InGaZnO4 in the amorphous state, O atom (bonded to 1 In, 1 Ga and 2 Zn at 1.87 to 2.43 Å), defect-free, quenched sample 8 / HSE06 on r²SCAN geometries (remark: such values missed their lab check; a learned potential made the glass) / ¹⁷O QCC (C_Q): -3.45 MHz